Simulation summary

PBE0-D3(BJ)//ωB97X-D3(BJ) run on formation of SiH2ISiF2I from SiH2I2 and SiF2 via gas-phase insertion finished: ΔH_rxn at 298 K = -146.2 kJ/mol
DD-PBE0 on HSE06 geometries run on bixbyite In2O3 (space group Ia-3, no. 206), As replacing O, charge +2, spin 1/2, about C1 symmetry, nucleus: In with 5 O at 2.08 to 2.22 Å and 1 As at 2.70 Å, 2.7 Å from the atom with the most spin (remark: this charge is never the stable one; the isotropic part lacks core polarization) finished: Fermi contact hyperfine parameter a of ¹¹⁵In = 37.3 MHz, anisotropic ¹¹⁵In hyperfine interaction constant b (A∥ = a + 2b) = 14.9 MHz
PBEsol on HSE06 geometries run on a-Al2O3 on a-In3GaZn2O8, O vacancy (charge 0; 5.2 Å into the amorphous In3GaZn2O8 from the interface; nearest its centre are Zn at 1.5 Å, Zn at 1.8 Å and In at 2.0 Å) in a stack (remark: atoms' shifts narrowly missed their lab check; one small model of the interface) finished: defect-induced Zn 2p BE shift in the initial-state approximation (one atom, 1.5 Å from the defect center) = 0.83 eV, defect-induced Zn 2p BE shift in the initial-state approximation (one atom, 1.8 Å from the defect center) = 0.56 eV, defect-induced In 3d BE shift in the initial-state approximation (one atom, 2.0 Å from the defect center) = 0.30 eV, defect-induced O 1s BE shift in the initial-state approximation (one atom, 2.6 Å from the defect center) = 0.24 eV, defect-induced In 3d BE shift in the initial-state approximation (one atom, 2.6 Å from the defect center) = 0.21 eV, defect-induced O 1s BE shift in the initial-state approximation (one atom, 2.7 Å from the defect center) = 0.26 eV
BEEF-vdW on rescaled rev-vdW-DF2 geometries run on substitutional Pd at the Ir site 2.3 Å below the Al/Ir-terminated IrAl(110) surface (remark: the same calculation in rev-vdW-DF2 missed its lab check on pure metals) finished: formation energy of substitutional Pd on the Ir site (referenced to the elemental solids) = 0.13 eV, energy of segregation from the corresponding site 4.4 Å deep to this site (negative if favorable) = -0.35 eV
optB88-vdW//rev-vdW-DF2 run on MeCp* → cyclo[C(CH2)CHCHCHCH]* + H* over Rh(100) (remark: not checked against measurements) finished: ΔE of reaction with adsorbates at infinite separation = -0.29 eV
r²SCAN with a full core hole run on amorphous Ga-Zn oxide (Ga:Zn = 5:1), O atom (neighbours Ga at 1.79 Å (which has 4 O), Ga at 1.81 Å (4 O)), defect-free, quenched sample 3, 1 eV broadening, energy scale calibrated to ZnO's measured peak (remark: such values missed their lab check; a learned potential made the glass) finished: onset energy of the oxygen K-edge NEXAFS spectrum at the 0.25 Mb level = 531.58 eV, centre of gravity of the oxygen K-edge X-ray absorption spectrum over 528–548 eV = 538.30 eV, O K-edge NEXAFS peak position (1st of 3) = 533.5 eV, position of the 2nd of 3 oxygen K-edge absorption peaks = 537.6 eV, hν at O K-edge XAS peak 3 of 3 = 543.8 eV
PBEsol run on clean Ir(111) surface, band of the C-H stretch of CH3 bonded to O (the highest in wavenumber of 3 such; one mode per cell) at the reacting site before the step OMe* + H* → MeOH (earlier: MeOH dissociates at a bond to H), 1.0 nm² supercell finished: mean bond distance of the stretching bonds = 1.110 Å
ωB97X-D3(BJ) run on the gas-phase protolysis Ti(N(CH3)2)2Cl2 + HCOOH → Ti(N(CH3)2)2(HCOO)Cl + HCl finished: activation entropy at 298 K and 1 bar relative to the separated reactants on the singlet surface = -180.1 J/(mol K), vibrational zero-point component of Δ‡H on the singlet PES referenced to the separated reactants = -8.1 kJ/mol
RPBE on rescaled r²SCAN geometries run on MoP (space group P-6m2, no. 187), free-standing 1.11 nm thick (0001) film, 7-atomic-layer slab, Mo termination on both surfaces, ordered Cl overlayer adsorbed on the upper one at a coverage of 5.5 atoms/nm², 300 K, current ∥ [1-100] (remark: not checked against measurements; the adsorbed atoms are so close that they probably repel and overlap) finished: conductance per unit width in the ballistic limit = 9.34 G₀/nm, Sharvin conductance per unit area = 0.647 ×10¹⁵ S/m², specific ballistic conductance (G/A) divided by its bulk value = 1.08, σ/σ_bulk (same constant τ) = 0.500, fraction of the adsorbate-free film's ballistic conductance along the same lattice direction = 0.990
RPBE on PBEsol geometries run on Au (space group Fm-3m, no. 225), interstitial H at the 1/2⟨110⟩ 60° dislocation, b = 1/2⟨110⟩, line direction ⟨110⟩, slip plane (111), defect spacing of 8.7 Å along the line (remark: the same calculation in r2SCAN missed its lab check in other metals) finished: segregation energy to the dislocation, sign chosen so that positive means attraction = 0.10 eV
r²SCAN+rVV10 run on amorphous-phase Al3O3N, reaction Al-O + NH3 → Al-NH2 + H-O of one molecule with one Al-O bond, at one 1.98 Å bond picked as typical, with the attacked Al bonded to 3 O and 2 N, and the leaving O to 3 Al at angles of 88° and 123° to the bond, at the transition state (remark: a learned potential made the glass; other bonds change too) finished: magnitude of the imaginary frequency with all other glass atoms fixed = 160 cm⁻¹, d(Al–O) between the attacked and leaving atoms = 3.66 Å, interatomic distance from the attacked Al center to the N of the reacting molecule = 1.93 Å, separation between the incoming molecule's N and the transferred H = 1.24 Å, r(leaving O···transferred H) = 1.18 Å
PBEsol on r²SCAN geometries run on rearranged form of bare monoclinic HfO2(001), then modified (added HCl: 0.9 per nm²), recoil ejection of OH from the surface, surface-normal impulse toward the vacuum on all of OH, linked to the slab by 2 O–Hf bonds, its O located 0.94 Å below the uppermost atom, 1.06 nm² cell at 0 K (remark: not checked against measurements) finished: energy to remove a neutral OH fragment to infinity without any relaxation = 6.58 eV
HSE06 run on a-InGaZnO (In:Ga:Zn = 1:1:2), O vacancy holding one H (charge 0; as H on metal; the missing O was bonded to 1 In, 1 Ga and 1 Zn; nearest metals In at 2.0 Å, Zn at 2.2 Å, Ga at 2.4 Å, Zn at 3.1 Å and Zn at 3.2 Å) (remark: not checked against measurements; a learned potential made the glass; it may ionize in a larger cell) finished: energy relative to the average of the states with one more and one fewer electron (positive means this form is never stable) = 1.02 eV
rev-vdW-DF2 on r²SCAN+rVV10 geometries run on amorphous-phase InGaZnO4, reaction Ga-O + HCl → Ga-Cl + H-O of one molecule with one Ga-O bond, for cleavage of one 1.91 Å bond chosen for its low transition- and final-state energies, with attack on Ga bound to 5 O and the leaving O bridging 3 Ga at 125° and 131° to the cleaved bond (remark: the same calculation in r2SCAN+rVV10 missed its lab check on reaction energies; a learned potential made the glass; other bonds change too; the search is unsure in glasses with a metal; the molecule falls apart with no barrier; includes a lasting rearrangement of the glass) finished: energy change on reaction, starting from the free gas and the gas-free glass (negative when favoured) = -1.19 eV
r²SCAN+rVV10 run on a parallel bilayer of CdI2-type ZnBr2 with its upper layer shifted 5/12 of the cell's long diagonal from AbC CaB stacking, sites lettered from the bottom, anions in capitals, AbC AbC is at 1/3 (remark: not checked against measurements) finished: ΔE relative to AbC AbC stacking = 6.13 meV per unit cell, spacing of the atomic planes bounding the van der Waals gap = 3.346 Å
PBEsol run on β-Si3N4(0001) with 6.0 NH2 and 6.0 NH per nm², band of the scissor of NH2 bonded to Hf and Si (3 modes per cell) at the reacting site after the step N-H* + HfI4 → N-HfI3* + HI, 1.5 nm² cell (remark: such values missed their lab check in r2SCAN+rVV10; the product may have lower forms) finished: intensity-weighted mean harmonic frequency = 1461 cm⁻¹
r2SCAN run on silicon vacancy close to the Si(111)/SiO2 interface, 7.8 Å on the Si side of interface 2, site bonded to 4 Si atoms (remark: one site in one model; one charge is only metastable; a nearby site is lower; a lower state of another sort isn't counted; the same calculation in HSE06 missed its lab check) finished: E(+1/0) − E_V, with E_V of Si = -0.11 eV
r2SCAN run on an extra P atom in amorphous Ti38B25N37, relaxed from the largest voids, mean over sites (remark: not checked against measurements; a learned potential made the glass) finished: dissolution energy relative to bulk P = 0.64 eV
rev-vdW-DF2 run on subsurface interstitial B under the Cu(100) surface, 1.7 B atoms/nm², most stable site up to 2.15 Å deep (remark: a host atom moved far off its site; metastable, as a structure with a displaced host atom lies lower) finished: Δr_max (host atoms) = 1.32 Å, host-lattice strain energy = 1.02 eV
HSE06 on r²SCAN geometries run on amorphous In-Ga-Zn oxide (In:Ga:Zn = 1:4:1), O atom (bonded to 2 In, 1 Ga and 1 Zn; 3.45 Å from the defect) at an O vacancy (charge 0; the missing O was bonded to 2 Ga and 1 Zn; nearest metals Ga at 1.5 Å, Ga at 1.6 Å, Zn at 2.2 Å, Zn at 3.6 Å and Zn at 3.6 Å) (remark: such values missed their lab check; a learned potential made the glass) finished: C_Q(¹⁷O) = 3.29 MHz
rev-vdW-DF2//r²SCAN+rVV10 run on H-terminated Ge(100)-(2×1), one H per dimer atom, after substituting Cl for 6.3 H per nm², reaction H(surface) + 1/2 Cl2(g) → Cl(surface) + 1/2 H2(g), surface unit cell of 1.28 nm² (remark: r2SCAN+rVV10 missed its lab check on metals) finished: avg. reaction energy, zero to current coverage = -1.51 eV
RPBE run on Bi at the coincidence heterointerface of Cu(111) on Si-terminated 3C-SiC(111), 1 solute per 0.72 nm², 13:9 surface unit cell match, twist angle 13.9°, SiC strain -1.4% and -1.4% (remark: the same calculation in r2SCAN missed its lab check; an idealized interface, with no sites tried inside the SiC; the conductor would break within itself first; includes a transfer of charge that parted faces wouldn't have) finished: Rice-Wang strengthening energy per solute atom (positive = strengthening, negative = embrittling), solute remaining on the SiC surface = -3.18 eV
HSE06 on r²SCAN geometries run on cubic ZnS (F-43m) doped with Al on 3.12% of the Zn sites (8.0×10²⁰ cm⁻³), non-SOC calculation, ordered array of neutral impurities, host at its undoped r2SCAN lattice constants (remark: this method missed its lab check; the sampled k-points may miss some valleys) finished: optical effective mass of electrons m*_opt = 0.423 mₑ, bare plasma frequency ω_p = 1.61 eV
r2SCAN run on Ti2AlC (space group P63/mmc, no. 194), Ge diffusing by the vacancy mechanism, replacing aluminum, with an aluminum-site vacancy as its partner finished: Q_Bader(Ge), lowest-energy state = -1.44 e, m_Ge, lowest-energy state = 0 μB, relaxation volume in the lowest-energy state = -2.9 Å³, d_min(Ge-Ti) in the lowest-energy configuration = 2.81 Å, d_min(Ge-Al) in the lowest-energy configuration = 3.07 Å
rev-vdW-DF2//r²SCAN+rVV10 run on OH on the bare GaSb(110) surface, intact molecule, surface coverage 0.63 nm^-2 (remark: the same calculation in r2SCAN+rVV10 missed its lab check) finished: binding energy to the surface (negative if bound) = -2.88 eV
ωB97M-V//r²SCAN+rVV10 run on amorphous HfOF2 model, reaction Hf* + 4 F* + 4 Sn(acac)2(g) → Hf vacancy + Hf(acac)4(g) + 4 SnF(acac)(g) at a top Hf atom (originally bonded to 6 F), surface unit cell of 1.39 nm² (remark: r2SCAN+rVV10 missed its lab check on which materials etch; one site of one small amorphous model) finished: net reaction energy per atom removed = 2.03 eV
r2SCAN run on rutile (TiO2), Mn replacing Ti, total magnetic moment 4 μB for q = -1 and 5 μB for q = -2 (remark: depends on the cell's size; the host also self-traps holes; such energies were too low in their lab check) finished: vertical photoluminescence energy for hole capture at charge -2 = 0.97 eV
HSE06 run on alpha-quartz SiO2 (space group P3221, no. 154), S replacing O complexed with S replacing O, most favourable atomic arrangement for each defect charge (remark: the supercell may bias an open shell's anisotropy; not checked against measurements) finished: variation in defect formation energy with Fermi level at the top of the valence band, charge state +1, isotropic volume change of -1.5% = 85 meV, variation in defect formation energy with Fermi level at the top of the valence band, charge state +1, isotropic volume change of +1.5% = -72 meV, strain-induced shift in formation energy under -2% in-plane biaxial strain on (001), q = +1, E_F = E_VBM = 235 meV, strain-induced shift in formation energy under +2% in-plane biaxial strain on (001), q = +1, E_F = E_VBM = -168 meV, ΔE_form (-1% strain, uniaxial stress ∥ [100], q = +1, E_F at VBM, most stable orientation) = 53 meV, ΔE_form (+1% strain, uniaxial stress ∥ [100], q = +1, E_F at VBM, most stable orientation) = -38 meV
ωB97M-V//ωB97X-D3(BJ) run on the gas-phase abstraction PtCl2(CO)2 + GeH3 → PtCl(CO)2 + GeH3Cl (remark: this method missed its lab check on transition metals' reaction enthalpies; strong spin-orbit coupling is left out) finished: ΔH_rxn at 298 K = -88.2 kJ/mol, ΔG_rxn (100 °C, 1 bar) = -97.7 kJ/mol, ΔG_rxn (200 °C, 1 bar) = -100.1 kJ/mol, ΔG_rxn (300 °C, 1 bar) = -102.4 kJ/mol, ΔG_rxn (400 °C, 1 bar) = -104.7 kJ/mol
rev-vdW-DF2//r²SCAN+rVV10 run on LaCl3(10-10), reaction La* + 3 Cl* + CH3OH(g) → La vacancy + LaCl2(OCH3)(g) + HCl(g) at a top La atom (originally bonded to 8 Cl), surface unit cell of 1.96 nm² (remark: r2SCAN+rVV10 missed its lab check on which materials etch) finished: net reaction energy per atom removed = 4.85 eV
TASK on r²SCAN geometries run on Ta-substituted ZnO (P63mc, Zn-site dopant fraction 1.39%, dopant density 5.9×10²⁰ cm⁻³), neutral dopants in a periodic supercell, lattice constants fixed at the undoped r2SCAN values, 3m site symmetry, without SOC (remark: the same calculation in HSE06 missed its lab check; another form is close in energy, and other methods may prefer it) finished: optical effective mass along the c axis (undoped host, rigid bands, same electron concentration) = 0.386 mₑ, conductivity effective mass perpendicular to c (pristine host, rigid-band model, same electron density) = 0.404 mₑ
r2SCAN run on a-InGaZnO (In:Ga:Zn = 10:1:1), In atom (bonded to 5 O; 2.58 Å from the defect) at interstitial H (charge +1; as a hydroxyl; nearest metals In at 2.6 Å, In at 2.6 Å, Zn at 2.7 Å, In at 2.8 Å and In at 3.3 Å) (remark: not checked against measurements; a learned potential made the glass; without the cell's charged background, about 0.2 eV higher per unit of positive charge; with the core hole its sign may differ) finished: initial-state ΔBE(In 1s) vs. the In mean in the defect-free film = 0.11 eV, initial-state chemical shift of the In 1s XPS binding energy from the same atom's defect-free value = 0.03 eV